| compound | symmetry | system | method | remark | surface formation energy [J/m²] |
|---|---|---|---|---|---|
| PtPdNi2 | R-3m | (11-20) surface, 6.7 Å film | SevenNet-0 (machine-learned potential) | - | 1.88 |
| tetragonal YbCr₂Si₂(100) surface | #139 | 3.7 Å thick film | mBEEF | doubtful: it includes the strain energy of another functional's geometry | 1.73 |